DFT results

With r2SCAN with HSE06 band edges, we obtain for Ru2Si on top of CdSe (000-1) (remark: this method failed a lab check: a barrier's change between two contacts on one III–V crystal; this method failed a lab check: a barrier's change between two nitrides or other such compounds on Si or Ge) an electron barrier of 0.22 eV and a hole barrier of 1.20 eV.